HSE run on tetragonal AgPd9Pt2 (P4/mmm) finished: electronic DOS in a window of about ±0.4 eV centered on the Fermi energy = 1.056 states/eV per atom
GGA-PBEsol run on tetragonal AlZnCuNi (P4mm) finished: electronic DOS in a window of about ±0.4 eV centered on the Fermi energy = 0.349 states/eV per atom
GGA-PBEsol run on Hf2ZrVN4 (R3m), Ti substituting for Hf (site 2 of 2), 1 in 8 (remark: doubtful: the cells may differ in a second way, such as a distortion that only some of them made, so their differences needn't come from the stated change) finished: electronic DOS in a window of about ±0.4 eV centered on the Fermi energy = 0.384 states/eV per atom
r²SCAN run on trigonal Al3Pt2 (P-3m1), point defect Pb_{Al} (11-fold site), 1-in-27 replacement finished: electronic DOS in a window of about ±0.4 eV centered on the Fermi energy = 0.173 states/eV per atom
r²SCAN+SOC run on orthorhombic CdIr7 (Immm) finished: electronic DOS in a window of about ±0.4 eV centered on the Fermi energy = 0.885 states/eV per atom
r²SCAN run on hexagonal Fe3W2P (P6_3/mmc) finished: electronic DOS in a window of about ±0.4 eV centered on the Fermi energy = 0.680 states/eV per atom, spin polarization near the Fermi level = -12.85 %, largest atomic spin magnetic moment = 2.534 Bohr magnetons
BEEF-vdW run on D022 vanadium trialuminide, point defect Ga_{Al} (site 1 of 2), 1-in-27 replacement finished: electronic DOS in a window of about ±0.4 eV centered on the Fermi energy = 0.295 states/eV per atom
r²SCAN run on orthorhombic AlWO4 (Cmmm), point defect Si_{O} (next to 1 Al and 2 W), x_Si = 25% finished: electronic DOS in a window of about ±0.4 eV centered on the Fermi energy = 0.287 states/eV per atom
r²SCAN+SOC run on Sc4BBr3Cl2 (P-1) finished: electronic DOS in a window of about ±0.4 eV centered on the Fermi energy = 0.377 states/eV per atom
HLE17 run on monoclinic AlCoSi (P2_1/m) (remark: doubtful: the average over energy may be far from the value at the Fermi level itself, and can even change the other way) finished: electronic DOS in a window of about ±0.4 eV centered on the Fermi energy = 0.455 states/eV per atom
SCAN+rVV10 run on Ta4AlC3 (P63/mmc) finished: electronic DOS in a window of about ±0.4 eV centered on the Fermi energy = 0.309 states/eV per atom
M06-SX run on monoclinic Ti3S4Te2 (C2/m) finished: electronic DOS in a window of about ±0.4 eV centered on the Fermi energy = 0.101 states/eV per atom
r²SCAN run on rhombohedral TaNb2VC4 (R-3m), point defect B_{C} (next to 3 Nb and 3 Ta), 1-in-16 replacement finished: electronic DOS in a window of about ±0.4 eV centered on the Fermi energy = 0.381 states/eV per atom
LDA run on orthorhombic Ga4Pd3PtBa2 (C222), point defect Si_{Ga} (site 2 of 3), 1-in-12 replacement finished: electronic DOS in a window of about ±0.4 eV centered on the Fermi energy = 0.520 states/eV per atom
GGA-PBEsol run on monoclinic Ba4AsSe2 (P2_1/m), neutral point defect Se_{As}, 28-atom simulation cell finished: electronic DOS in a window of about ±0.4 eV centered on the Fermi energy = 0.592 states/eV per atom
optB88-vdW run on 6R-TaSe2 (R3m) finished: electronic DOS in a window of about ±0.4 eV centered on the Fermi energy = 0.559 states/eV per atom
r²SCAN+D3(BJ)-ATM run on triclinic Ta2Hf5C7 (P-1), neutral point defect B_{i}, 28-atom simulation cell finished: electronic DOS in a window of about ±0.4 eV centered on the Fermi energy = 0.216 states/eV per atom
optB88-vdW run on hexagonal Al3ZnNb2 (P6_3/mmc) finished: electronic DOS in a window of about ±0.4 eV centered on the Fermi energy = 0.378 states/eV per atom
GGA-PBEsol run on orthorhombic CoMn2B2 (Cmmm) finished: electronic DOS in a window of about ±0.4 eV centered on the Fermi energy = 0.785 states/eV per atom, spin polarization near the Fermi level = -0.77 %, largest atomic spin magnetic moment = 1.756 Bohr magnetons
HSE06+D3(BJ) run on trigonal Hf3S4Te2 (P-3m1) finished: electronic DOS in a window of about ±0.4 eV centered on the Fermi energy = 0.143 states/eV per atom
r²SCAN run on trigonal Pt3TaS4Se4 (P3m1), point defect Br_{S} (site 4 of 4), 1-in-12 replacement finished: electronic DOS in a window of about ±0.4 eV centered on the Fermi energy = 0.190 states/eV per atom
r²SCAN run on L11 PdAg (R-3m), neutral Ag vacancy, 32-atom cell finished: electronic DOS in a window of about ±0.4 eV centered on the Fermi energy = 0.475 states/eV per atom
r²SCAN run on β1-trinickel silicide, point defect Au_{Si}, x_Au = 11.1% finished: electronic DOS in a window of about ±0.4 eV centered on the Fermi energy = 0.843 states/eV per atom
HSE run on hexagonal CuHf6Te2 (P-62m) finished: electronic DOS in a window of about ±0.4 eV centered on the Fermi energy = 0.399 states/eV per atom